First-principles data

With rev-vdW-DF2, we obtain for Janus PtSSe (P3m1) (P3m1 order with 50% unlike pairs) (remark: doubtful: it includes the strain energy of another functional's geometry) a relative energy vs. the P3̄m1 ordering with 25% heteroatomic pairs of -9.139 meV/atom.
With PET-OMAD-S (machine-learned potential), we obtain for NbMoN2 (Pnnm) a relative energy vs. the P3̄m1 ordering with 25% heteroatomic pairs of -28.07 meV/atom.